Calculated properties

Crystal & Symmetry & Method & avg. NN distance at the As site (4 neighbors) [Å] \\
\hline
ordered Ga0.5Al0.5AsSb2 & Cm & r2SCAN meta-GGA & 2.767 \\
ordered Ga0.25Al0.75As & Cm & r2SCAN meta-GGA & 2.458 \\